Computed values

M'-YTaO4 (P2/c) | DFT-HSE06 | onset of strong absorption (10 per μm): 6.327 eV | reflectance at 589 nm: 11.42 % | refractive index at 589 nm: 2.021 | extinction coefficient at 589 nm: 0.000 | refractive index at 193 nm: 2.825 | extinction coefficient at 193 nm: 0.227
Sc6PtSe5 (C2/m, no. 12), neutral vacancy on the Se sublattice (V_Se) (site 3 of 3), 36-atom host supercell | HLE17 | density of states within about 0.4 eV of the Fermi level: 0.695 states/eV per atom
NiCu8 (I4/mmm), (001) surface, 5.3 Å film | AM05 | work function: 4.46 eV
TiNi2 (P63/mmc), (10-10) surface, 4.1 Å film | DFT-HSE06 | calculated band gap: 0.00 eV
ordered W0.8Mo0.2 (I4/m, no. 87), (100) facet, 3.5 Å slab | DFT-PBEsol | surface energy: 3.70 J/m²
RbHgSbSe3 (P2_1/c, no. 14), (001) facet, 8.4 Å slab | DFT-PBEsol | electron affinity: 2.93 eV
Ti2TaSn (P42/mmc), neutral Ta-on-Sn antisite, 32-atom cell, from the pure elements | DFT-r2SCAN | formation energy: 0.26 eV
MgZrAg (P4/nmm, no. 129), (100) facet, 11.5 Å slab | rMS-RPBEl (remark: doubtful: it includes the strain energy of another functional's geometry) | surface energy: 1.33 J/m²
RuNi (P3m1), (11-20) surface, 6.6 Å film | DFT-PBEsol | work function: 4.66 eV
La2PdSi3 (Fmmm, no. 69), neutral antisite Si on the Pd sublattice (Si_Pd), 24-atom host supercell, chemical potentials taken from the elemental phases | SevenNet-0 (machine-learned potential) | formation energy: 1.29 eV
inverse trirutile Cr2WO6, neutral vacancy on the Cr sublattice (V_Cr), 36-atom host supercell | DFT-PBEsol (remark: not the ground state) | density of states within about 0.4 eV of the Fermi level: 0.275 states/eV per atom | spin polarisation near the Fermi level: 93.96 % | net spin moment of the cell: 18 μB | largest spin moment on one atom: 2.282 μB
Sc2FeSi2 (C2/m), (010) surface, 5.9 Å film | DFT-r2SCAN | density of states within about 0.2 eV of the Fermi level: 0.664 states/eV per atom | spin polarisation near the Fermi level: -16.05 % | largest spin moment on one atom: 2.630 μB
LaYAu4 (P4/mmm, no. 123), (101) facet, 10.4 Å slab | DFT (LDA) (remark: doubtful: it includes the strain energy of another functional's geometry) | surface energy: 1.32 J/m²
YWO4 (C2/c), (010) surface, 16.4 Å film | DFT-HSE06 | work function: 3.18 eV
Al5As2P2Sb (Imm2, no. 44) | DFT-HSE06 | calculated band gap: 1.41 eV
PtSSe (C2/m), sheet, 1 layer | HSE06+D3 | mean distance to the nearest neighbour: 2.409 Å | height between the outermost atoms: 2.766 Å | lattice constant a: 3.587 Å | lattice constant b: 6.212 Å
KCO2H (Cmcm, no. 63) | DFT-HSE06 | calculated smallest direct gap: 6.217 eV
YScAuAg (F-43m, no. 216), (110) facet, 9.8 Å slab | HISS | calculated band gap: 0.00 eV
TiNbCN (C2/m), W substituting for Ti (next to 5 C and 1 N), 1 in 12 | DFT-PBEsol | density of states within about 0.4 eV of the Fermi level: 0.390 states/eV per atom
FrLuO2 (P6_3/mmc, no. 194), neutral vacancy on the Fr sublattice (V_Fr), 32-atom host supercell | DFT-PBEsol (remark: doubtful: the cell's symmetry or starting geometry may have kept it from a lower structure) | net spin moment of the cell: 0.025 μB | largest spin moment on one atom: 0.001 μB
vanadium metal (Pm-3n, no. 223), neutral O interstitial defect (O_i), 32-atom host supercell | DFT-HSE06 | density of states within about 0.4 eV of the Fermi level: 0.657 states/eV per atom
Ca2Pd3Ag (R-3m, no. 166), Y substitutional on Ca (Y_Ca), 25% Y doping | DFT-PBEsol | density of states within about 0.4 eV of the Fermi level: 0.427 states/eV per atom
CdCl2-type cobaltous chloride (R-3m, no. 166), 2D sheet, 3L | r²SCAN+rVV10 | magnetic moment: 1.00 μB per atom
Ta4AlGe (I422, no. 97), (100) facet, 6.2 Å slab | r²SCAN+D3(BJ) | work function: 3.84 eV
full-Heusler MnCo2Ge, Cu substitutional on Co (Cu_Co), sublattice concentration 1/16 | DFT-PBEsol | density of states within about 0.4 eV of the Fermi level: 0.469 states/eV per atom | spin polarisation near the Fermi level: 45.37 % | net spin moment of the cell: 38.09 μB | largest spin moment on one atom: 2.996 μB
Han purple (BaCuSi2O6) (I4/mmm, no. 139) | r²SCAN50 (remark: doubtful) | calculated widest gap near the Fermi level: 8.487 eV
GaAl4P4As (Cm, no. 8), (010) facet, 3.9 Å slab | DFT-PBEsol | electron affinity: 3.84 eV
InGa3P2As2 (Cm, no. 8) | DFT-PBEsol | hole mass (harmonic mean over directions): 0.152 m_e | energy of mixing from In2PAs and Ga2PAs in the Pmc21 structure: 22.25 meV/atom
RbZnP (P-6m2, no. 187), Ge substitutional on P (Ge_P), sublattice concentration 1/12 | DFT-HSE06 (remark: doubtful: it includes the strain energy of another functional's geometry) | substitution energy: 2.19 eV
Ni2AuIn2 (P4/mbm, no. 127), (100) facet, 6.9 Å slab | DFT-HSE06 | density of states within about 0.2 eV of the Fermi level: 0.402 states/eV per atom
Ni (Fm-3m) | MGGAC | density of states within about 0.4 eV of the Fermi level: 1.113 states/eV per atom | spin polarisation near the Fermi level: -75.91 % | largest spin moment on one atom: 0.771 μB; vs experimental value: ordered moment 0.6 μB (fcc, for Ni, 0 K, neutron diffraction)
HfCo2P2 (P-3m1) | DFT-r2SCAN | density of states within about 0.4 eV of the Fermi level: 0.677 states/eV per atom